Calculated properties

Mg2B25 [P-4n2] by r2SCAN -> net magnetization 0.00 μB per atom